Computed values

orthorhombic Ti4CN3 (Cmmm)
functional: DFT (LDA)
formation enthalpy: -1.88 eV atom⁻¹